SCAN predicts that HfZr₃Co₄ intermetallic (space group Pmmm, No. 47) has an average DOS within approximately ±0.2 eV of the Fermi level of 0.490 states/eV per atom, a spin polarisation near the Fermi level of 49.23 % and a maximum spin magnetic moment on a single atom of 1.423 μ_B.
BEEF-vdW gives GaBiS₂ (gallium bismuth sulfide) (space group C2/c, No. 15) a computed E_gap of 0.00 eV.